DFT results

Q: What does hybrid DFT (HSE06) give for the Al-Y pair (AlSi–YHf) in HfO4Si (space group I41/amd) (charge -1, spin 1/2, about Cs symmetry, nucleus: O with 1 Al at 1.79 Å, 1 Hf at 2.26 Å and 1 Y at 2.28 Å, with the most spin)?
A: The isotropic ¹⁷O HFCC is -43.6 MHz, the axial component of the ¹⁷O hyperfine tensor, (A∥ − A_iso)/2 is -127 MHz, the ¹⁷O quadrupole coupling constant is -15.2 MHz, the electric field gradient asymmetry parameter is 0.08, the net unpaired spin inside the atomic Voronoi polyhedron is 0.862 electrons and the s contribution to the site's PAW-sphere spin magnetisation is 0.012 electrons.

Q: What does HSE06 on r2SCAN+rVV10 geometries give for a polar o-phase (Pca21) ZrO2 (111) film with 3 layers of metal ions and vacuum on both sides (c as the polar axis, uptake of 4 H2O per surface plus transfer of 1 H⁺ from the positive to the negative surface, cell area 46 Å²) (remark: not checked against measurements; some molecules are loosely bound and turn easily; sensitive to the arrangement of H)?
A: The ΔE_vac (P+ surface minus P− surface) is 0.73 eV.

Q: What does DFT-PBEsol give for NTi2 (space group P42/mnm) (anti-rutile-type structure, in tension along [100], other stresses relaxed)?
A: The σ_true at 15% tensile strain is 25.0 GPa, the σ_true at 17.5% tensile strain is 27.3 GPa, the σ_true at 20% tensile strain is 28.9 GPa, the σ_true at 22.5% tensile strain is 30.1 GPa, the σ_true at 25% tensile strain is 30.5 GPa and the σ_true at 27.5% tensile strain is 30.8 GPa.

Task: estimate the r2SCAN with a full core hole result for an O atom (neighbours Ga at 1.85 Å (which has 4 O), Ga at 1.86 Å (4 O), Zn at 1.99 Å (4 O)) in amorphous ternary oxide containing gallium and zinc in a mole ratio of 2 to 1 (non-defective cell, melt-quench realization 8, spectrum broadened by 1 eV, photon energies calibrated using the experimental ZnO peak) (remark: not checked against measurements; a learned potential made the glass).
Answer: peak absorption cross section at the oxygen K edge (1st peak out of 3) 1.23 Mb, σ_abs at O K-edge peak 2 of 3 0.56 Mb and O K-edge XAS peak height (absolute cross section, 3rd of 3 peaks) 0.62 Mb

Q: What does optB88-vdW//rev-vdW-DF2 give for atomic H adsorbed on Al-terminated Al3Ti(110) precovered with 8.6 I per nm² (1.4 nm² cell) (remark: the same calculation in rev-vdW-DF2 missed its lab check on clean surfaces; the surface itself rearranges; the layer rearranges into a lower form than its reference; an adsorbed state may be short-lived; the search may have missed a lower arrangement of the layer; may include a further rebuilding of the surface)?
A: The formation energy relative to H2(g) is -0.27 eV and the adsorption energy penalty vs. the clean surface (positive = weaker binding) is -0.13 eV.

Task: estimate the DFT (r2SCAN) result for an O atom (bonded to 2 In and 1 Zn; 2.95 Å from the defect) at an O vacancy holding one H (charge -1; as H on metal; the missing O was bonded to 3 In; nearest metals In at 1.9 Å, In at 2.0 Å, In at 2.4 Å, In at 3.0 Å and Ga at 3.5 Å) in a-InGaZnO (In:Ga:Zn = 3:2:1) (remark: such values missed their lab check; a learned potential made the glass; metals trap two of the electrons, and in HSE06 such forms are almost never as stable as charge +1).
Answer: ¹⁷O NMR quadrupolar coupling parameter C_Q 4.37 MHz and quadrupolar asymmetry parameter η_Q 0.21

Q: What does r2SCAN+rVV10//rev-vdW-DF2 give for breakdown of CCCHCHCO already adsorbed on rhodium (100) into CHCHCC* and CO* (remark: not checked against measurements)?
A: The reaction energy relative to isolated adsorbed species, without coadsorbate interactions is -0.45 eV.

Task: estimate the hybrid DFT (HSE06) result for the fluorine–nitrogen-vacancy complex in the vicinity of the Si(001)–Si2N2O interface (at a depth of 0.2 Å in the Si from interface 1) (remark: one site in one model; one charge is only metastable; this method missed its lab check).
Answer: 0/-1 trap level above the silicon valence band edge 1.85 eV, 0/-2 trap level above the silicon valence band edge 1.70 eV and -1/-2 trap level above the silicon valence band edge 1.55 eV

Task: estimate the rev-vdW-DF2//r2SCAN+rVV10 result for the reaction H2O → OH* + H* (dissociative adsorption) on clean (0001) surface of Ti (surface cell area 1.19 nm²) (remark: r2SCAN+rVV10 missed its lab check on barriers; its electronic state is in doubt; r2SCAN+rVV10's magnetism here may be an artefact).
Answer: activation barrier from the adsorbed state 0.09 eV, E_TS − E(separated reactants) -0.73 eV and ΔE‡_rev 2.71 eV

Task: estimate the BEEF-vdW on rescaled rev-vdW-DF2 geometries result for Nb in place of one Ti atom in the top plane of the Si/Ti-terminated C54-TiSi2(131) surface (axes a < b < c) (remark: the same calculation in rev-vdW-DF2 missed its lab check on pure metals).
Answer: energy to replace one titanium atom with niobium using the elemental solids as reservoirs 0.40 eV and ΔE_seg (this site minus the equivalent site at 4.6 Å depth) 0.43 eV

Task: estimate the r2SCAN+rVV10 result for H3SiNMe2 adsorbed on the clean Cu(110) surface (molecularly adsorbed at 0.93 per nm²) (remark: at best metastable, as a reacted form is lower in r2SCAN+rVV10).
Answer: shortest bond from adsorbate Si to surface Cu 2.41 Å, shortest bond from adsorbate N to surface Cu 2.10 Å, shortest bond from adsorbate H to surface Cu 1.61 Å, largest change in Si–H bond distance upon adsorption 0.209 Å, largest change in Si–N bond distance upon adsorption 0.120 Å and largest change in C–N bond distance upon adsorption 0.023 Å

Q: What does hybrid DFT (HSE06) give for Si on Ga's site with added H near the interface of Al2O3 on GaN(0001) (6.1 Å into the GaN from interface 1, the Ga face, (0001), of GaN against Al2O3) (remark: one site in one model; the passivant doesn't stay bonded at the defect)?
A: The net spin magnetic moment in charge state +2 is 0.00 μ_B.

Task: estimate the hybrid DFT (HSE06) result for Mn replacing La (MnLa) in A-La2O3 (charge +1, spin 3/2, about Cs symmetry, nucleus: La with 7 O at 2.37 to 2.70 Å, 3.91 Å from the atom with the most spin, mean of 2 alike) (remark: this charge is never the stable one).
Answer: net unpaired spin inside the atomic Voronoi polyhedron 0.002 electrons and integrated d spin density inside the atomic PAW sphere 0.002 electrons

Q: What does hybrid DFT (HSE06) give for an O vacancy plus H close to the interface between orthorhombic-phase Hf0.5Zr0.5O2(100) and amorphous Al2O3 (depth in a-Al2O3 = 0.7 Å, relative to interface 1) (remark: one site in one model; a lower structure may be missing; the passivant doesn't stay bonded at the defect; its depth differs with its charge; not checked against measurements)?
A: The binding energy (positive if bound) relative to a free H atom (Fermi level at the VBM of orthorhombic Hf0.5Zr0.5O2) is 4.97 eV and the binding energy (positive if bound) relative to a free H atom (Fermi level at mid-gap of orthorhombic Hf0.5Zr0.5O2) is 2.19 eV.

Task: estimate the HISS result for Ca on Al's site next to a vacancy of N in wurtzite AlN (space group P63mc) (net spin 1 μB at charge -1 and 0 μB at charge -2) (remark: a lower electronic state was found; such barriers missed their lab check, and real ones can be far lower).
Answer: classical electron capture barrier at charge -1 from the configuration coordinate diagram 0.00 eV and ΔE_b for e⁻ capture (Marcus), initial charge state -1 0.00 eV

Task: estimate the rev-vdW-DF2//r2SCAN+rVV10 result for the reaction Ga* + 3 Hdmae(g) → Ga vacancy holding 3 H + Ga(dmae)3(g) (dmae = 2-dimethylaminoethoxide) at a top Ga atom (originally bonded to 3 O) on β-Ga2O3 (010), clean surface (surface unit cell of 1.37 nm²) (remark: r2SCAN+rVV10 missed its lab check on which materials etch; the surface is metastable, as it has a lower form).
Answer: total reaction energy per atom removed -3.23 eV

Q: What does DFT (r2SCAN) give for an In atom (bonded to 6 O; 2.73 Å from the defect) (the higher in shift of 2 such) at interstitial H (charge -1; as a hydroxyl; nearest metals In at 2.6 Å, In at 2.7 Å, In at 2.7 Å, In at 2.7 Å and In at 2.9 Å) in In2O3 in the amorphous state (remark: not checked against measurements; a learned potential made the glass; it may ionize in a larger cell; metals trap two of the electrons, and in HSE06 such forms are almost never as stable as charge +1; without the cell's charged background, about 0.2 eV higher per unit of positive charge; with the core hole its sign may differ)?
A: The initial-state In 1s core-level binding energy shift relative to the In average in the defect-free film is 0.11 eV and the In 1s binding energy shift without final-state effects, relative to the same atom in the absence of the defect is 0.30 eV.

Task: estimate the DFT (r2SCAN) result for Fe on Ti's site in anatase TiO2 (space group I41/amd) (net spin 5 μB at charge -1 and 4 μB at charge -2) (remark: one charge would lose its carrier to a band; depends on the cell's size; such barriers missed their lab check, and real ones can be far lower).
Answer: classical electron capture barrier at charge -1 from the configuration coordinate diagram 0.20 eV and ΔE_b for e⁻ capture (Marcus), initial charge state -1 0.20 eV

Q: What does r2SCAN with a full core hole give for an O atom (neighbours Zn at 1.95 Å (which has 4 O), Zn at 2.00 Å (4 O), Zn at 2.03 Å (5 O), In at 2.10 Å (5 O)) in a-InGaZnO (In:Ga:Zn = 2:1:2) (non-defective cell, melt-quench realization 5, spectrum broadened by 1 eV, photon energies calibrated using the experimental ZnO peak) (remark: not checked against measurements; a learned potential made the glass)?
A: The peak absorption cross section at the oxygen K edge (1st peak out of 2) is 0.94 Mb and the σ_abs at O K-edge peak 2 of 2 is 0.68 Mb.

Q: What does HSE06 on r2SCAN+rVV10 geometries give for Sr-substituted polar orthorhombic Hf0.5Zr0.5O2 with Sr on 3.12% of cation sites and 1.56% of the O sites vacant to compensate it ((111) film, +2% biaxial strain, Zr16Hf15SrO63 SQS cell, homogeneous polarization switching via Pbcm with O crossing the cation planes) (remark: not checked against measurements)?
A: The polarization switching barrier is 179.3 meV per formula unit.

Task: estimate the DFT (r2SCAN) result for Fe replacing Ti (FeTi) in RuTi (space group Pm-3m).
Answer: Bader charge on Fe 0.48 e, μ(Fe) 3.40 μ_B, defect relaxation volume -2.3 Å³, minimum Fe-Ru distance 2.67 Å and minimum Fe-Ti distance 3.02 Å

Q: What does DFT (r2SCAN) give for B trapped at a vacancy of Pd in Pd2Si (space group P-62m) (the lowest of the inequivalent Pd sites, B next to 2 Si and 4 Pd, including the vacancy's formation, B taken from α-rhombohedral B, removed Pd referred to the pure element) (remark: not checked against measurements; a site further from the vacancy may bind it more)?
A: The dissolution energy neglecting zero-point vibrations is 2.62 eV.

Q: What does r2SCAN molecular dynamics give for the recoil ejection of GaCl from the surface of initially bare amorphous InGaZnO4, then modified (added HCl: 6.0 per nm²) (kick along the outward normal to the group GaCl as a whole with ligands that it shared with its neighbours, which has 4 Ga-O and 1 Cl-Zn bonds to the surface and whose Ga lies 3.52 Å below the highest atom, 1.16 nm² cell at 0 K, one trajectory after a recoil of 14.28 eV, the departing fragment being the kicked atoms with any ligands that hung on them, less any that have broken away) (remark: may be off, as the trajectory didn't conserve energy well; a learned potential made the glass)?
A: The force pulling the departing fragment back at t = 106.3 fs is 1.04 eV/Å, the force pulling the departing fragment back at t = 133.3 fs is 2.36 eV/Å, the force pulling the departing fragment back at t = 167.8 fs is -1.80 eV/Å, the force pulling the departing fragment back at t = 202.3 fs is 1.32 eV/Å and the force pulling the departing fragment back at t = 248.8 fs is 1.32 eV/Å.

Task: estimate the DFT (LDA) result for vacancy-compensated Zn-doped Hf0.5Zr0.5O2 in the antipolar Pbca structure, 3.12% Zn on cation sites, 1.56% V_O on O sites (epitaxial constraint: polar phase (001), biaxial strain 0%, orientation of lowest energy for this phase, 1 SQS, Zr16Hf15ZnO63) (remark: not checked against measurements).
Answer: shortest lattice parameter of the pseudocubic cell 4.995 Å, intermediate pseudocubic lattice constant 5.015 Å and length of the longest pseudocubic cell edge 5.190 Å